{"formula": "fluorinated hexagonal (wurtzite) ZnO(101̄0) with a surface F density of 11.9 nm⁻²", "case": "surface O atom (bonded to 3 Zn; 2.7 Å below the adsorbate-free surface's top heavy atom) beside intact adsorbed pyridine, adsorbed at an areal density of 0.75/nm²", "xc": "r2SCAN+rVV10", "remark": "the surface is metastable, as it has a lower form; a bond of the surface opens", "shortest bond length O-Zn [Å]": 1.87, "longest bond length O-Zn [Å]": 1.91}